First-principles data

Q: What does DFT-HSE06 give for ordered CsNa0.5Li0.5Te0.75Se0.25 (Fmm2) (remark: doubtful: it includes the strain energy of another functional's geometry)?
A: The energy of mixing ΔE_mix (reference states: Cs2NaLiTe2 and Cs2NaLiSe2, both in space group P-4m2) is 7.051 meV/atom.